Computed values

At the harmonic phonons (r2SCAN, with PBEsol+U's Born charges) level, perovskite HoMnO3 (element: O) shows a root-mean-square displacement of O along one axis at 0 K by r2SCAN of 0.0541 Å and a root-mean-square displacement of O along one axis at 298 K by r2SCAN of 0.075 Å.

At the harmonic phonons (r2SCAN, with PBEsol+U's Born charges) level, Fe1 Ho1 O3 (Pnma, #62) (element: O) shows a root-mean-square displacement of O along one axis at 0 K by r2SCAN of 0.0544 Å and a root-mean-square displacement of O along one axis at 298 K by r2SCAN of 0.075 Å.